{"formula": "dizirconium silicide", "sg": "I4/mcm", "case": "lead-on-silicon substitution (Pb_Si), substituted fraction x = 1/8", "xc": "LDA", "mean density of states in a window of roughly ±0.4 eV centred on E_F [states/eV per atom]": 0.629}